Computed values

Calculations on Zn2Sc2S5 (space group P-3m1) with LDA yield a theoretical bandgap energy of 1.08 eV.
With PET-OMat-S (machine-learned potential), we obtain for CsCl-type ruthenium monosilicide (space group Pm3̄m) (+2% (001) biaxial strain) a lowest zone-center optical phonon frequency (negative if imaginary) of 203.2 cm⁻¹.
With HSE06, we obtain for AlB₃As₄ (space group P4̄3m) (-1.5% (001) biaxial strain) a theoretical bandgap energy of 1.40 eV.
With MACE-MPA-0 (machine-learned potential), we obtain for ZrZn2Ga (space group P4/mmm) a K_0 of 117 GPa.